Computed values

A C atom (in C2H6NSi; bonded to 3 H and N) of the adsorbed product of the step O-SiH(NMe2)2* → O-SiH(NMeCH2)* + HNMe2 (earlier: SiH(NMe2)3 binds at O-H and loses NMe2 as HNMe2) on α-cristobalite SiO2(101) with 4.9 single silanols per nm² (coverage 0.61 per nm²) was studied in HSE06 ΔSCF on r2SCAN+rVV10 geometries (remark: its lab check passed, but had no case like this; the product may have lower forms), where its C 1s binding energy (referenced to the vacuum level of the adsorbate-free surface, calibrated to one measured line) equals 291.41 eV.